{"formula": "wurtzite gallium(III) nitride", "case": "gallium-on-nitrogen antisite, charge +1, spin 3/2, about C3v symmetry, nucleus: Ga with 4 N at 1.96 to 1.97 Å, 3.27 Å from the atom with the most spin", "xc": "PBEsol on HSE06 geometries", "remark": "the isotropic part lacks core polarization", "Fermi contact term for ⁶⁹Ga [MHz]": -8.32, "anisotropic part (A∥ − a_iso)/2 of the ⁶⁹Ga hyperfine interaction [MHz]": 0.20}